NbWMoSe6 (space group Cm) by r2SCAN+D3(BJ) => shortest distance from Mo to its first shell of neighbours 2.530 Å, longest distance from Mo to its first shell of neighbours 2.545 Å
NiCo3Rh8Mo4 (space group Cm) by DFT (PBEsol) => shortest distance from Mo to its first shell of neighbours 2.583 Å, longest distance from Mo to its first shell of neighbours 2.741 Å
β-magnesium molybdate by HSE06 hybrid DFT => shortest distance from Mo to its first shell of neighbours 1.725 Å, longest distance from Mo to its first shell of neighbours 1.836 Å
WMoO6 (space group P4mm), biaxially strained by -3% in the (001) plane, cell otherwise fixed by r2SCAN meta-GGA (remark: doubtful: two programs disagree under PBEsol) => shortest distance from Mo to its first shell of neighbours 1.701 Å
MoWPt4Si6 (space group Pm) by r2SCAN meta-GGA => shortest distance from Mo to its first shell of neighbours 2.529 Å, longest distance from Mo to its first shell of neighbours 2.937 Å
Rh3IrMo8Nb4 (space group Cm) by r2SCAN meta-GGA => shortest distance from Mo to its first shell of neighbours 2.500 Å, longest distance from Mo to its first shell of neighbours 3.167 Å
ReMoTiS6 (space group Cm) by r2SCAN+D3(BJ) => shortest distance from Mo to its first shell of neighbours 2.391 Å, longest distance from Mo to its first shell of neighbours 2.399 Å
molybdenum trioxide-II (space group P2_1/m) by r2SCAN+rVV10 => shortest distance from Mo to its first shell of neighbours 1.674 Å, longest distance from Mo to its first shell of neighbours 1.942 Å